DFT results

With CCSD(T)//ωB97X-D3(BJ), we obtain for the appearance of H⁺ from gaseous W(O)H2 under electron impact (co-products: W(O)H + 2 e⁻) (remark: not checked against measurements; some of this molecule's thresholds have a large triples correction) a thermodynamic threshold (T = 0 K) of 16.91 eV.
With r2SCAN+rVV10, we obtain for Cu_2 cluster on the clean MgO(100) surface (unreacted with the surface) (remark: this method missed its lab check) an energy of the heaped or upright form less the flat-lying form of -0.16 eV.
Calculations on Cl substituting for C in 3C-SiC (in its lowest form at each charge) with r2SCAN (remark: not checked against measurements) yield a relaxation volume in charge state +3 with the Fermi level at the valence band maximum of 10.9 Å^3, an Ω_rel for q = +3 with EF at the conduction-band minimum of 9.6 Å^3, a gradient of formation energy against tensile biaxial strain, (001) plane, charge +3, p-type limit (EF at VBM) of -209 meV/% and a dE_f/dε (uniaxial stress ∥ [110], tensile ε > 0, q = +3, EF = E_VBM) of -111 meV/%.
With RPBE, we obtain for a 4-atom Co cluster on θ-TaN(0001) with a full layer of NH in the sites of the next N (unreacted with the surface) (remark: the same calculation in r2SCAN+rVV10 missed its lab check; a lower flat form between the capping groups may have been missed; its magnetic state differs between methods; an idealized termination) an energy of the heaped or upright form less the flat-lying form of -2.41 eV.
With rev-vdW-DF2, we obtain for free-standing 2H-MoS2 monolayer with Ag at the Mo site (remark: such values missed their lab check) a (2−/−) double acceptor level above the valence band of 2.14 eV, a (2−/−) double acceptor level below the conduction band of -0.41 eV and a Fermi-level position of the -1/-2 charge-state transition, with the vacuum level as zero of -4.02 eV.
Calculations on an O atom (bonded to 3 Ga; 2.42 Å from the defect) at interstitial H (charge -1; as H on metal; nearest metals Ga at 1.7 Å, Ga at 2.0 Å, Ga at 2.2 Å, Ga at 2.7 Å and Ga at 2.9 Å) in amorphous gallium zinc oxide with an atomic Ga:Zn ratio of 5:1 with HSE06 on r2SCAN geometries (remark: such values missed their lab check; a learned potential made the glass; usually not the lowest form at this charge) yield an electric quadrupole coupling constant C_Q of the O-17 nucleus of 6.00 MHz.
With r2SCAN-D4//ωB97X-D3(BJ), we obtain for the gas-phase dissociative ionization e⁻ + CH2=CMeCOOMe → CH3C(CH2)CO2 + CH3⁺ + 2 e⁻ (parent molecule: methyl methacrylate) a thermodynamic threshold (T = 0 K) of 13.34 eV.
Calculations on Ga-site C at the 90° As-core Shockley partial in GaAs (F-43m, #216) (Burgers vector 1/6⟨112⟩, line along ⟨110⟩, glide plane (111), core structure: glide set, with the double-period reconstruction, one defect per 16.0 Å of line) with r2SCAN (remark: not checked against measurements; includes the potential of a charged line, which depends on the cell) yield a Fermi level above the bulk VBM at which the defect at the core changes between charge states +1 and -1 of 0.25 eV and a Fermi level above the bulk VBM at which the defect at the core changes between charge states -1 and -3 of 0.52 eV.
With rev-vdW-DF2, we obtain for an adlayer of Me-amd on Si-terminated CoSi2(111) (1.49 nm² cell, Me-amd: N,N'-dimethylacetamidinate) (remark: not checked against measurements) an average formation energy per adsorbate at a coverage of 0.7 nm⁻², relative to gas-phase CH4, NH3 and H2 of 2.96 eV, an average formation energy per adsorbate at a coverage of 1.3 nm⁻², relative to gas-phase CH4, NH3 and H2 of 3.09 eV, an average formation energy per adsorbate at a coverage of 2.0 nm⁻², relative to gas-phase CH4, NH3 and H2 of 3.17 eV, an average formation energy per adsorbate at a coverage of 2.7 nm⁻², relative to gas-phase CH4, NH3 and H2 of 3.29 eV and an average formation energy per adsorbate at a coverage of 3.4 nm⁻², relative to gas-phase CH4, NH3 and H2 of 3.45 eV.
With r2SCAN, we obtain for an interstitial Pt atom in NiSi2 (Fm-3m, #225) (remark: not checked against measurements; the real crystal may never be dilute in its defects) a formation energy above that of the most favorable Pt site, at the Ni-rich extreme where the formation energy of a native defect falls to zero of 4.07 eV, a formation energy above that of the most favorable Pt site, at the Si-rich extreme where the formation energy of a native defect falls to zero of 5.17 eV and a formation energy above that of the most favorable Pt site, for chemical potentials at the middle of their allowed range of 4.42 eV.
With r2SCAN+rVV10, we obtain for the reaction IMe → C5H7N2* + H* (by C-H scission; IMe = 1,3-dimethylimidazol-2-ylidene) on clean Cu(111) (0.88 nm² cell) (remark: this method missed its lab check on barriers) an activation barrier from the adsorbed state of 1.09 eV and a saddle-point energy relative to the isolated reactants of -0.68 eV.
Calculations on a C atom (in C12H31N4W; bonded to N and 3 C; one of 2 alike) of reacted W(NtBu)2(NMe2)2 (turned into C12H31N4W (with H from the slab, on O)) on amorphous Al2O3 with 7.2 OH per nm² (coverage 0.45 per nm²) with HSE06 ΔSCF on r2SCAN+rVV10 geometries (remark: not checked against measurements; one small patch, and a learned potential made the glass; the surface is metastable, as it has a lower form; other products may be lower) yield a core-level C 1s binding-energy shift (relative to C bonded to N and 3 C in gaseous W(NtBu)2(NMe2)2) of 0.39 eV.
With PBE0-D3(BJ), we obtain for the gas-phase reaction Cu(iPr-amd)2 → Cu(iPr-amd) + iPr-amd (iPr-amd: N,N'-diisopropylacetamidinato) a shortest Cu-N separation between the reactant's central atom and its leaving ligand of 1.982 Å, an upper end of the range of Cu–N distances to the leaving ligand in the optimized reactant structure of 2.010 Å, a cumulative Wiberg-Mayer bond order of the leaving ligand to the remaining fragment of 0.65, a net Bader charge on the leaving group in the reactant of -0.54 e and an electronic dissociation energy with fragments kept at their geometries in the reactant of 334 kJ/mol.
Calculations on an O vacancy in amorphous In-Ga-Zn oxide (In:Ga:Zn = 2:1:2) (161-atom sample no. 4, Fermi level at the conduction band minimum, against ½O2) with r2SCAN (remark: a learned potential made the glass; not checked against measurements; corrected for the glass's own relaxation) yield a sum of the lowest formation energy and the long-range migration barrier, charge +2 of 2.98 eV.
With transition-state theory on RPBE-D3(0) on r2SCAN+rVV10 geometries, we obtain for a lone NH3 molecule on substrate-free graphene with a C6 ring vacancy whose 6 perimeter carbon sites are occupied by oxygen (remark: not checked against measurements; rough, by a factor of ten or more; no tunnelling) a log10 of the permeation rate per pore in s⁻¹ from the gas at 1 bar and 25 °C of -3.1 and a log10 of the permeation rate per pore in s⁻¹ from the gas at 1 bar and 400 °C of 1.7.
With r2SCAN, we obtain for vanadium diffusing interstitially in wurtzite AlN (path: the lowest for long-range travel within one plane, charge +2) (remark: depends on the cell's size; a rival form or path lies close; the supercell may bias an open shell's anisotropy; not checked against measurements) a minimum eigenvalue of ΔPij = Pij(saddle) − ⟨Pij(ground state)⟩, averaged over orientations, P being the elastic dipole tensor (positive for expansion) of -1.3 eV, an intermediate principal value of the saddle-point elastic dipole tensor relative to the orientation-averaged ground state (positive = expansive) of 0.7 eV and a highest principal value of the activation elastic dipole tensor (saddle point minus orientation-averaged ground state, positive for expansion) of 17.9 eV.